bare non-crystalline InGaZnO4, N atom (in C6H18N3Si; bonded to 2 C and Si, and to Zn of the surface) of reacted SiH(NMe2)3 (split into C6H18N3Si (on O and Zn) and H (on Ga)), surface coverage 0.86 nm⁻² by HSE06 ΔSCF on r2SCAN+rVV10 geometries (remark: not checked against measurements; one small patch, and a learned potential made the glass; other products may be lower) => core-level N 1s binding-energy shift (relative to N bonded to 2 C and Si in gaseous SiH(NMe2)3) 1.59 eV
OH-terminated α-cristobalite SiO2(101) bearing 4.9 single Si–OH groups per square nanometer, N atom (in C9H16HfN2; bonded to 2 C and Hf) of the adsorbed product of the step O-Hf(C5H5)(NMe2)2* + H → O-Hf(C5H5)(NMe2)(NMeCH2)* + H2 (earlier: HfCp(NMe2)3 binds at O-H and loses NMe2 as HNMe2), surface coverage 0.61 nm⁻² by PBEsol ΔSCF on r2SCAN+rVV10 geometries (remark: not checked against measurements; the product may have lower forms) => core-level N 1s binding-energy shift (relative to N bonded to 2 C and Hf in gaseous HfCp(NMe2)3) 1.05 eV